Computed values

amorphous SiO2 with 4.1 OH per nm², bis(acetylacetonato)dicarbonylruthenium adsorbed on a full inhibitor layer of (dimethylamino)trimethylsilane (bound by SiMe3(NMe2) + H* → SiC3H9* + C2H7N; 2.8 per nm²), less one molecule per cell,, 1.45 nm² cell, gas at 10 Pa by transition-state theory on ωB97M-V//r²SCAN+rVV10 (remark: not checked against measurements; crowded by its periodic images; one patch of a glass that a learned potential made; the slab has a lower form; with estimated vibrations) → log10 of the equilibrium fractional coverage by the intact molecule, ignoring reactions (250 °C) -7.6
bare Co(0001), bis(dimethylamino)dimethylsilane adsorbed, 0.84 nm² cell, gas at 10 Pa by transition-state theory on r²SCAN+rVV10 (remark: crowded by its periodic images) → log10 of the equilibrium fractional coverage by the intact molecule, ignoring reactions (250 °C) -3.1
model native oxide of Mo: a-MoO3, 4.1 OH nm⁻², (cyclopentadienyl)trimethoxohafnium adsorbed, 1.46 nm² supercell, gas pressure 10 Pa by transition-state theory on HSE06-D3(BJ)//r²SCAN+rVV10 (remark: not checked against measurements; includes a rearrangement of the surface; one patch of a glass that a learned potential made) → log10 of the equilibrium fractional coverage by the intact molecule, ignoring reactions (250 °C) -4.5
clean molybdenum (110) surface, HfCl4 adsorbed on a full inhibitor layer of butylphosphonic acid (bound by BuPO3H2 → PC4H10O3* + ½ H2; 5.9 per nm²), 1.54 nm² supercell, gas pressure 10 Pa by transition-state theory on rev-vdW-DF2//r²SCAN+rVV10 (remark: not checked against measurements; with estimated vibrations) → log10 of the equilibrium fractional coverage by the intact molecule, ignoring reactions (250 °C) -10.4
clean tungsten (110) surface, dichlorobis(cyclopentadienyl)hafnium adsorbed on a full inhibitor layer of butanethiol (bound by BuSH → C4H9* + S* + ½ H2; 2.7 per nm²), 1.48 nm² supercell, gas pressure 10 Pa by transition-state theory on optB88-vdW//r²SCAN+rVV10 (remark: not checked against measurements; with estimated vibrations) → log10 of the equilibrium fractional coverage by the intact molecule, ignoring reactions (250 °C) -4.6
clean TiN(100), bis(tert-butylimido)bis(dimethylamido)molybdenum adsorbed on a full inhibitor layer of butanal (bound by butanal → C4H7O* + ½ H2; 5.6 per nm²), less one molecule per cell,, 1.78 nm² supercell, gas pressure 10 Pa by transition-state theory on r²SCAN+rVV10 (remark: not checked against measurements; with estimated vibrations) → log10 of the equilibrium fractional coverage by the intact molecule, ignoring reactions (250 °C) -8.7
clean copper (111) surface, bis(ethylcyclopentadienyl)ruthenium adsorbed on a full inhibitor layer of hexanethiol (bound by HexSH → C6H13S* + ½ H2; 6.1 per nm²), 1.48 nm² supercell, gas pressure 10 Pa by transition-state theory on r²SCAN+rVV10 (remark: not checked against measurements; with estimated vibrations) → log10 of the equilibrium fractional coverage by the intact molecule, ignoring reactions (250 °C) -10.8
amorphous Al2O3 surface bearing 7.2 OH groups per nm², tricarbonyl(trimethylenemethane)ruthenium adsorbed, 1.11 nm² supercell, gas pressure 10 Pa by transition-state theory on r²SCAN+rVV10 (remark: not checked against measurements; one patch of a glass that a learned potential made; the slab has a lower form) → log10 of the equilibrium fractional coverage by the intact molecule, ignoring reactions (250 °C) -6.8